Computed values

At the MACE-MPA-0 (machine-learned potential) level, Cs substituting for Ba (site 1 of 2) in BaNbO3 [P63/mmc] (1 in 6) shows an energy of substitution of 2.12 eV.

At the PBE+D3(BJ) level, a Si substitutional on Al (Si_Al) in Al2GaB3N3P3 [P-62m] (substituted fraction x = 1/6) shows an energy of substitution of -0.22 eV.

According to GGA-PBEsol, a Li substitutional on Pd (Li_Pd) in C15 Laves phase BaPd2 [Fd-3m] (substituted fraction x = 1/16) has an energy of substitution of 0.81 eV.

According to AM05, a B substitutional on Si (B_Si) (site 4 of 6) in GeSi11 [P1] (substituted fraction x = 1/33) (remark: doubtful: it includes the strain energy of another functional's geometry) has an energy of substitution of 0.71 eV.

According to LDA, a Fe substitutional on vanadium (Fe_V) in AlB2-type VB2 [P6/mmm] (substituted fraction x = 1/8) (remark: doubtful: it includes the strain energy of another functional's geometry) has an energy of substitution of 2.36 eV.

At the SevenNet-l3i5 (machine-learned potential) level, a N substitutional on C (N_C) in Sr2Sc2CAs2 [P-6m2] (substituted fraction x = 1/4) (remark: doubtful: it relaxed to a cell whose proportions differ from the given one's by over 8%) shows an energy of substitution of -2.68 eV.

At the r²SCAN level, a Bi substitutional on Cd (Bi_Cd) in intermetallic Na2CdPb [F-43m] (substituted fraction x = 1/8) shows an energy of substitution of 0.39 eV.

According to PET-OMat-S (machine-learned potential), a Nb substitutional on Hf (Nb_Hf) (next to 6 C) in Hf4C3N [Pm-3m] (substituted fraction x = 1/16) has an energy of substitution of 0.95 eV.